Calculated properties

1. F on O's site in amorphous InGaZnO4 of low density (5.24 g/cm³): HISS (remark: a learned potential made the glass; not checked against measurements; a lower hop is often missed; one hop doesn't show how mobile it is) SD of the lowest hop barrier over sites, F hopping at charge +1 0.76 eV
2. F on O's site in amorphous In-Zn oxide (In:Zn = 1:1): HSE06 (remark: a learned potential made the glass; not checked against measurements; a lower hop is often missed; one hop doesn't show how mobile it is; the sites that gave a value needn't be typical) SD of the lowest hop barrier over sites, F hopping at charge +1 0.67 eV
3. interstitial O in amorphous In-Ga-Zn oxide (In:Ga:Zn = 3:2:1): r²SCAN (remark: a learned potential made the glass; not checked against measurements; it may sooner change its charge at most sites; a lower hop is often missed) standard deviation over sites of the lowest single-hop barrier (charge 0, the O-O bond passes to another pair of O) 0.25 eV